Q: What does RPBE ΔSCF on r2SCAN+rVV10 geometries give for a surface Ni atom (bonded to H and 4 Si, and to Si of the adsorbate; 0.2 Å above the adsorbate-free surface's top heavy atom) beside intact adsorbed SiH3(NiPr2) on clean (010)-oriented NiSi surface (Pnma convention, b shorter than a and c) (adsorbate coverage of 0.89 per nm²) (remark: its lab check passed, but had no case like this; the thin slab distorts; the surface is metastable, as it has a lower form)?
A: The Ni 2p3/2 BE shift from the substrate signal is 0.10 eV.